the cleavage of the Si–Ge bond by aqueous F⁻ in the SiF3-Ge(GeH3)3 cluster model of SiGe (associative pathway, 3 additional explicit waters, etchant concentration 1 mol/L) was studied in ωB97M-V/SMD//B3LYP-D4 (remark: this method missed its lab check; rough, as its top isn't a saddle; ωB97M-V's barriers for Ge and SiGe are far above those from measured etch rates), where its in vacuo electronic energy contribution to the free energy of activation at 25 °C equals -67.8 kJ/mol, its continuum solvation contribution to the Gibbs energy of activation at 25 °C equals 35.5 kJ/mol, its zero-point energy contribution to the Gibbs free energy of activation at 25 °C equals 6.4 kJ/mol, its thermal enthalpy correction to ΔG‡ (excluding ZPE) at 25 °C equals 0.1 kJ/mol and its -TΔS term in the Gibbs free energy barrier at 25 °C equals 57.0 kJ/mol.
Within ωB97M-V/SMD//B3LYP-D4, the SiF3-NHSiH3 + H2O reaction in aqueous solution (Si–N cleavage, silicon nitride cluster model) (pure water, 6 explicit water molecules added, via the associative pathway) (remark: this method missed its lab check; rough, as its top isn't a saddle; ωB97M-V's Si-N barriers are far below those from measured etch rates) is found to have an in vacuo electronic energy contribution to the free energy of activation at 25 °C of -21.1 kJ/mol, a continuum solvation contribution to the Gibbs energy of activation at 25 °C of -3.5 kJ/mol, a zero-point energy contribution to the Gibbs free energy of activation at 25 °C of 6.2 kJ/mol, a thermal enthalpy correction to ΔG‡ (excluding ZPE) at 25 °C of 2.9 kJ/mol and a -TΔS term in the Gibbs free energy barrier at 25 °C of 41.2 kJ/mol.
the aqueous cleavage of the Si-N bond of Si(NHSiH3)2(NH2)-NHSiH3 (a cluster model of silicon nitride) by acid hydrolysis with H3O⁺ (3 further explicit waters, etchant at 1 mol/L, associative path) was studied in ωB97M-V/SMD//B3LYP-D4 (remark: this method missed its lab check; ωB97M-V's Si-N barriers are far below those from measured etch rates), where its in vacuo electronic energy contribution to the free energy of activation at 25 °C equals 59.4 kJ/mol, its continuum solvation contribution to the Gibbs energy of activation at 25 °C equals -50.0 kJ/mol, its zero-point energy contribution to the Gibbs free energy of activation at 25 °C equals 10.6 kJ/mol, its thermal enthalpy correction to ΔG‡ (excluding ZPE) at 25 °C equals -8.5 kJ/mol and its -TΔS term in the Gibbs free energy barrier at 25 °C equals 21.2 kJ/mol.
the breaking of the Si-N bond of Si(OSiH3)(NH2)2-NHSiH3 by a pair of HF in water (silicon oxynitride cluster model) (3 additional explicit water molecules, 1 M preassociated etchant, associative pathway) was studied in ωB97M-V/SMD//B3LYP-D4 (remark: this method missed its lab check; probably overstates the barrier, as another protonated group would leave first; another path, with a much lower barrier, may be taken instead; ωB97M-V's Si-N barriers are far below those from measured etch rates), where its in vacuo electronic energy contribution to the free energy of activation at 25 °C equals 54.1 kJ/mol, its continuum solvation contribution to the Gibbs energy of activation at 25 °C equals -32.6 kJ/mol, its zero-point energy contribution to the Gibbs free energy of activation at 25 °C equals -3.5 kJ/mol, its thermal enthalpy correction to ΔG‡ (excluding ZPE) at 25 °C equals -6.7 kJ/mol and its -TΔS term in the Gibbs free energy barrier at 25 °C equals 13.8 kJ/mol.